DFT results

Task: estimate the r²SCAN result for GaAl3N4 [Cm].
Answer: elastic constant (C44) 124 GPa, elastic constant (C55) 136 GPa, elastic constant (C66) 119 GPa, elastic constant (C15) 16.5 GPa, elastic constant (C25) -15.4 GPa and elastic constant (C35) -14.3 GPa

Q: What does r²SCAN give for AgGaS3Zn [Cm]?
A: The elastic constant (C44) is 32.4 GPa, the elastic constant (C55) is 27.4 GPa, the elastic constant (C66) is 17.4 GPa, the elastic constant (C15) is 0.2 GPa, the elastic constant (C25) is -7.0 GPa and the elastic constant (C35) is 11.7 GPa.

Q: What does r²SCAN give for LaYO2(O2) [Cm]?
A: The elastic constant (C44) is 67.3 GPa, the elastic constant (C55) is 79.4 GPa, the elastic constant (C66) is 63.9 GPa, the elastic constant (C15) is -14.3 GPa, the elastic constant (C25) is 9.9 GPa and the elastic constant (C35) is 21.4 GPa.

Q: What does r²SCAN give for AlGeLi3O5 [Pna21]?
A: The elastic constant (C44) is 59.0 GPa, the elastic constant (C55) is 50.7 GPa and the elastic constant (C66) is 50.8 GPa.

Task: estimate the r²SCAN result for Y2Mo3O12 [Pba2].
Answer: elastic constant (C11) 75.0 GPa, elastic constant (C12) 15.8 GPa, elastic constant (C13) 31.3 GPa, elastic constant (C22) 86.7 GPa, elastic constant (C23) 33.4 GPa and elastic constant (C33) 114 GPa

Q: What does r²SCAN give for Ba3O9Tm4 [R32]?
A: The elastic constant (C11) is 209 GPa, the elastic constant (C12) is 87.3 GPa, the elastic constant (C13) is 60.4 GPa, the elastic constant (C33) is 235 GPa, the elastic constant (C44) is 46.2 GPa and the elastic constant (C14) is -6.5 GPa.

Task: estimate the r2SCAN+rVV10 and r2SCAN result for ordered Cd0.25Zn0.75Te [P-43m].
Answer: elastic constant (C11) 67.4 GPa, elastic constant (C12) 40.6 GPa and elastic constant (C44) 28.4 GPa

Q: What does r²SCAN give for BaBr2F8 [I-4]?
A: The elastic constant (C11) is 33.4 GPa, the elastic constant (C12) is 15.3 GPa, the elastic constant (C13) is 17.0 GPa, the elastic constant (C33) is 22.4 GPa, the elastic constant (C44) is 8.0 GPa and the elastic constant (C66) is 8.0 GPa.

Q: What does r²SCAN give for Ca4LuO(BO3)3 [Cm]?
A: The elastic constant (C46) is 6.5 GPa.

Q: What does r²SCAN give for Rb2Bi2(SeO3)3F2 [Cm]?
A: The elastic constant (C11) is 56.8 GPa, the elastic constant (C12) is 21.2 GPa, the elastic constant (C13) is 26.6 GPa, the elastic constant (C22) is 84.3 GPa, the elastic constant (C23) is 32.8 GPa and the elastic constant (C33) is 69.7 GPa.

Q: What does r²SCAN give for Ga2SeS2 [Cc]?
A: The elastic constant (C44) is 24.2 GPa, the elastic constant (C55) is 24.5 GPa, the elastic constant (C66) is 21.1 GPa, the elastic constant (C15) is -3.7 GPa, the elastic constant (C25) is -0.6 GPa and the elastic constant (C35) is -4.9 GPa.

Q: What does r2SCAN+U give for LiInMo3O8 [P3m1]?
A: The elastic constant (C11) is 373 GPa, the elastic constant (C12) is 143 GPa, the elastic constant (C13) is 118 GPa, the elastic constant (C33) is 253 GPa, the elastic constant (C44) is 77.5 GPa and the elastic constant (C14) is -10.4 GPa.